First-principles data

monoclinic HfPoSe4 (P2/m) by r2SCAN + SOC => spin-splitting energy ΔE (VB) 0.00 meV, coefficient α of the SOC-induced valence-band spin splitting 0.00 eV Å, spin splitting of the conduction band 0.00 meV, coefficient α of the linear-in-k spin splitting in the conduction band 0.00 eV Å